First-principles data

Au3Hf [Pmmn], (100) top surface, current along [001], single crystal, fully diffuse surfaces, setting with a < b | r2SCAN + a Boltzmann size-effect model (remark: not checked against measurements; its bulk resistivity comes from a calculation that missed its lab check) | square-wire resistivity at 295 K (5 nm wide) 76.5 μΩ cm | square-wire resistivity at 295 K (10 nm wide) 55.3 μΩ cm | square-wire resistivity at 295 K (20 nm wide) 44.5 μΩ cm